| Formula | Symmetry | Theory | Remark | Formation energy [eV/atom] | experimental value |
|---|---|---|---|---|---|
| orthorhombic FeRh | Cmmm, no. 65 | LDA | - | 0.21 | - |
| rhombohedral MnHgSSe | R3m, no. 160 | r²SCAN | doubtful: it includes the strain energy of another functional's geometry | -0.51 | - |
| TiNb2MoCo8 | P-4m2 | PET-OMat-S (machine-learned potential) | - | -0.15 | - |
| Sn2SSe | Pmm2 | PET-OMat-S (machine-learned potential) | - | -0.42 | - |
| monoclinic BiSbTe3 | C2/m, no. 12 | LDA | doubtful: it includes the strain energy of another functional's geometry | -0.08 | - |
| V6AlSiC4 | P-6m2 | PW91 | doubtful: it includes the strain energy of another functional's geometry | -0.58 | - |
| MgSO4 | Cmcm | LAK | doubtful: it includes the strain energy of another functional's geometry | -2.22 | formation enthalpy -1284.9 kJ/mol (298 K) |
| YCr4Mn3O12 | Im-3 | PBE+U | - | -2.43 | - |